Simulation summary

unfunctionalized (0001) face of hexagonal La2O3, surface O atom (bonded to O and 4 La; 2.3 Å below the adsorbate-free surface's top heavy atom) beside reacted XeF2 (split into Xe (on La) and 2 × F (on La)), coverage 0.83 × 10¹⁴ cm⁻²; r2SCAN+rVV10 (remark: other products may be lower); O-O bond distance: 1.46 Å; shortest O–La bond: 2.50 Å; longest O–La bond: 3.00 Å